Crystal & Symmetry & System & Method & Remark & Density of electronic states g(E) within roughly 0.2 eV on either side of the Fermi level [states/eV per atom] \\
\hline
(101)-oriented tetragonal Mg2Sc2Ir4B surface & I4/mmm & 14.0 Å film & r2SCAN & - & 0.257 \\
(110)-oriented tetragonal LaPtAuGa2 surface & P4/nmm & 8.7 Å film & LDA & doubtful & 0.645 \\
NiTe & R3m & sheet, 2 layers & mBEEF & - & 0.710 \\
trigonal Y2HfN3 & P-3m1 & - & TM & - & 0.184 \\
ScNiCu & Cmcm & - & HSEsol & - & 0.479 \\
tetragonal BaSr4Ca & P4/mmm & - & vdW-DF3-opt2 & - & 1.314 \\
(110)-oriented tetragonal V4Mo5 surface & I4/mmm & 19.4 Å film & HSE06 & - & 0.567 \\
(100)-oriented tetragonal CaNi2SiAs surface & I4mm & 7.9 Å film & PBEsol & - & 0.581 \\
(110)-oriented orthorhombic CaAg2TeSe4 surface & Imma & 14.1 Å film & r2SCAN+rVV10 & - & 0.150 \\
(100)-oriented tetragonal YRh2Sn surface & I4/mmm & 8.9 Å film & PBEsol & - & 0.394 \\
tetragonal Sr4ZnIn & P4/mmm & - & SOGGA & - & 0.821 \\
tetragonal Hf5Fe4Zn & P4/mmm & - & HSE06 & doubtful & 0.142 \\